At the rev-vdW-DF2 level, Ti(OiPr)4 adsorbed on TiN(111), with a full layer of O in the places of the next N (coverage 0.68 per nm², intact) (remark: an idealized termination; a bond of the surface opens) shows a shortest adsorbate–surface O–Ti distance of 2.15 Å.